{"formula": "Zn2SnSiO6", "sg": "R3", "xc": "DFT-HSE06", "computed VBM–CBM gap [eV]": 4.3}
{"formula": "tetragonal MgAu3", "sg": "I4/mmm, No. 139", "case": "same cell size and shape as TiAu3", "xc": "r2SCAN+SOC", "computed VBM–CBM gap [eV]": 0.0}
{"formula": "Ta2ZrMoP4", "sg": "Pmm2", "xc": "DFT-HSE06", "computed VBM–CBM gap [eV]": 0.0}
{"formula": "rhombohedral Cu2MoBr6", "sg": "R-3, No. 148", "case": "(0001) biaxial strain, ε = -1.2%", "xc": "DFT-r2SCAN", "computed VBM–CBM gap [eV]": 0.0}
{"formula": "cubic LiAg3TiSe4", "sg": "P-43m, No. 215", "xc": "DD-r2SCANH", "computed VBM–CBM gap [eV]": 2.5}
{"formula": "ZnCrF6", "sg": "R-3", "case": "-1.2% uniaxial strain along [0001]", "xc": "DFT-HSE06", "computed VBM–CBM gap [eV]": 3.2}
{"formula": "cubic boron nitride", "case": "-1.2% uniaxial strain parallel to [001]", "xc": "DFT-r2SCAN", "computed VBM–CBM gap [eV]": 4.7, "measured": "unstrained BN (cubic, F-43m): band gap 6.4 eV"}
{"formula": "monoclinic Rb2NaInI2Cl2", "sg": "P2/m, No. 10", "xc": "GW (G0W0 from r2SCAN)", "computed VBM–CBM gap [eV]": 5.3}
{"formula": "ThCr2Si2-type BaRh2As2", "xc": "DFT (LDA)", "computed VBM–CBM gap [eV]": 0.0}
{"formula": "cubic Cd4Se3O", "sg": "P-43m, No. 215", "xc": "M06-SX", "computed VBM–CBM gap [eV]": 0.8}
{"formula": "orthorhombic GaAl3N2Sb2", "sg": "Cmm2, No. 35", "xc": "DFT-r2SCAN", "computed VBM–CBM gap [eV]": 0.0}
{"formula": "ZrTiPd", "sg": "P4/nmm", "case": "-0.8% biaxial strain in the (001) plane", "xc": "DFT-HSE06", "computed VBM–CBM gap [eV]": 0.0}
{"formula": "rhombohedral Y3ScO6", "sg": "R-3, No. 148", "case": "-1% uniaxial strain parallel to [11-20]", "xc": "HISS", "computed VBM–CBM gap [eV]": 7.0}
{"formula": "triclinic CaMg2Al2Se6", "sg": "P1, No. 1", "xc": "DFT-HSE06", "computed VBM–CBM gap [eV]": 2.9}
{"formula": "tetragonal MgTl2SiTe4", "sg": "I-42m, No. 121", "case": "+3% uniaxial strain parallel to [100]", "xc": "TASK", "computed VBM–CBM gap [eV]": 1.7}
{"formula": "cubic TiV3", "sg": "Fm-3m, No. 225", "xc": "DFT-HSE06", "computed VBM–CBM gap [eV]": 0.0}